Calculated properties

According to DFT (r2SCAN), Nb6IrRh in Pm-3 has a ρ_calc of 10.38 g cm⁻³, an average nearest-neighbor distance of 2.646 angstrom, a length of lattice vector a of 5.147 angstrom, an average bond length from Rh to its 12 closest atoms of 2.878 angstrom and an average bond length from Ir to its 12 closest atoms of 2.876 angstrom.

At the DFT (PBEsol) level, Zn5S2SeTe2 in Cm (+1% biaxial strain in the (001) plane) shows a computed smallest direct gap of 0.996 eV.

According to DFT (PBEsol), In3Ga3As2P4 in Pmm2 has a direction-averaged hole mass mh (harmonic mean) of 0.121 m0, a polycrystalline shear modulus in the Voigt-Reuss-Hill approximation of 37.59 GPa, a Young's modulus E in the Hill approximation of 95.68 GPa, a ν (Hill average) of 0.273 and a calculated Vickers hardness (empirical relation) of 5.676 GPa.

According to DFT-LDA, MnP-type PdSi in Pnma (-3.6% uniaxial strain along [001], other dimensions held) has a N(E) within ~0.2 eV of EF of 0.272 states/eV per atom.

According to PET-OMat-S (machine-learned potential), YCuMg5 in P4/mmm has an E_f of -0.05 eV/atom.

At the hybrid DFT (HSE06) level, LaCo2PtAl2 in Cccm shows a K0 of 139 GPa.

According to hybrid DFT (HSE06), zinc metagermanate in P-1 has an E_f of -1.57 eV/atom.

At the hybrid DFT (HSE06) level, ZnInAsSe in R3m (-0.5% biaxial strain parallel to (0001)) shows a length of lattice vector a of 4.180 angstrom, a cell length c of 20.47 angstrom, a ρ_calc of 5.372 g cm⁻³, an average nearest-neighbor distance of 2.504 angstrom, a shortest bond length from As to its first coordination sphere of 2.446 angstrom and a longest As–neighbour distance in the first coordination sphere of 2.577 angstrom.